Simulation summary

Task: estimate the PBEsol ΔSCF on r²SCAN+rVV10 geometries result for a Mo atom (bonded to O and 4 Cl, and to O of the surface) of intact adsorbed MoOCl4 on clean m-HfO₂(-111) (adsorption density 0.76 nm⁻²) (remark: its lab check passed, but had no case like this; its calibration, in a metal, may not carry over; less sure, as electrons probably drifted into a level that the hole pulls down; functionals disagree widely; less sure for a transition metal in a compound).
Answer: BE(Mo 3d5/2) relative to E_vac of the surface prior to adsorption (single-line experimental calibration) 237.34 eV

Q: What does RPBE ΔSCF on r²SCAN+rVV10 geometries give for a surface Mo atom (bonded to O and 10 Mo, and to N of the adsorbate; 1.0 Å below the adsorbate-free surface's top heavy atom) beside reacted Hf(NEt2)4 (split into C12H30HfN3 (on O) and C4H10N (on Mo)) on Mo(110)-(2×1) with 0.5 ML of O in threefold hollow sites (adsorption density 0.55 nm⁻²) (remark: its lab check passed, but had no case like this; other products may be lower)?
A: The Mo 3d5/2 binding energy (referenced to the Fermi level, calibrated to one measured line) is 228.11 eV and the molybdenum 3d5/2 core-electron binding energy shift (ΔCEBE) from the same level in the substrate is 0.21 eV.

Q: What does PBEsol ΔSCF on r²SCAN+rVV10 geometries give for a Mo atom (in Cl2MoO; bonded to O and 2 Cl, and to 3 Si and 2 Co of the surface) of reacted MoOCl4 (split into Cl2MoO (on Co and Si), Cl (on Si) and Cl (on Co and Si)) on bare CoSi2(111), ending in a Si-Co-Si trilayer (coverage 0.91 per nm²) (remark: its lab check passed, but had no case like this; its calibration, in a metal, may not carry over; other products may be lower; less sure for a transition metal in a compound)?
A: The Mo 3d5/2 binding energy (referenced to the Fermi level, calibrated to one measured line) is 228.33 eV.

Task: estimate the HSE06 ΔSCF on r²SCAN+rVV10 geometries result for a Mo atom (in C6H18MoN3; bonded to 3 N, and to O of the surface) of the adsorbed product of the step O-H* + Mo(NMe2)4 → O-Mo(NMe2)3* + HNMe2 on α-cristobalite SiO₂(101) slab with single (Q3) silanols at a coverage of 4.9 nm⁻² (adsorption density 0.61 nm⁻²) (remark: its lab check passed, but had no case like this; its calibration, in a metal, may not carry over; the product may have lower forms; less sure for a transition metal in a compound).
Answer: BE(Mo 3d5/2) relative to E_vac of the surface prior to adsorption (single-line experimental calibration) 235.12 eV